DFT results

Formula & Case & Functional & Remark & Result \\
\hline
substitutional N on the O site near the interface of Al$_2$O$_3$ on Al$_{0.25}$Ga$_{0.75}$N(0001) & 4.7 Å from the Ga-face Al$_{0.25}$Ga$_{0.75}$N (0001) interface (interface 1) into the amorphous Al$_2$O$_3$, bonded to 3 Al & hybrid DFT (HSE06) & one site in one model; one charge is only metastable; the glass itself may hold the carrier; includes a wider rearrangement of the stack; this method missed its lab check & defect transition level (+3/+2) above E$_V$ of Al$_{0.25}$Ga$_{0.75}$N -0.52 eV; (+3/+2) charge transition level below the CBM of Al$_{0.25}$Ga$_{0.75}$N 4.24 eV; (+3/+2) charge transition level above the VBM of amorphous Al$_2$O$_3$ 0.08 eV; E$_{CBM}$(a-Al$_2$O$_3$) − ε(+3/+2) 5.36 eV \\
Al vacancy near the interface of Si$_3$N$_4$ on the polar faces of Al$_{0.25}$Ga$_{0.75}$N & 5.8 Å into the Al$_{0.25}$Ga$_{0.75}$N from interface 1, the metal face, (0001), of Al$_{0.25}$Ga$_{0.75}$N against Si$_3$N$_4$, site bonded to 4 N & DFT (r2SCAN) & one site in one model; a metastable level in HSE06; the defect moves or rebonds away from this site; the same calculation in HSE06 missed its lab check & defect transition level (+3/+2) above E$_V$ of Al$_{0.25}$Ga$_{0.75}$N 0.63 eV \\
a Ga dangling bond (backed by three N) with added Cl near the interface of SiO2 on the polar faces of Al0.25Ga0.75N & 0.6 Å into the Al0.25Ga0.75N from interface 1, the metal face, (0001), of Al0.25Ga0.75N against SiO2 & HISS & one site in one model; a metastable level in HSE06; a lower structure may be missing; the passivant also bonds to other atoms; a nearby site is lower; a lower state of another sort isn't counted; the same calculation in HSE06 missed its lab check & defect transition level (-1/-2) above E$_V$ of Al$_{0.25}$Ga$_{0.75}$N 4.50 eV \\